Calculated properties

At the r2SCAN+rVV10 level, NbZn2Ga in P4/mmm shows a ρ_calc of 8.22 g/cc, an energy relative to competing phases of -24 meV atom⁻¹, an energy of cohesion of 3.62 eV/atom and a density of states at the Fermi energy of 0.20 per eV per atom.
According to r2SCAN, the strontium nitride SrN2 in I4/mmm has a highest magnetic moment on any atom of 0.27 Bohr magnetons, a saturation magnetization of 0.00 T, a Fermi-level spin polarization magnitude of 0.00 % and a magnetic energy difference ΔE = E_other − EFM (lowest-energy other order) of -65 meV per magnetic atom.